Compound	System	Method	Remark	C_Q(⁶⁷Zn) [MHz]
amorphous InGaZnO4 of low density (4.75 g/cm³)	Zn atom (bonded to 4 O at 1.90 to 2.09 Å), defect-free, quenched sample 2	HSE06 on r2SCAN geometries	such values missed their lab check; a learned potential made the glass	23.0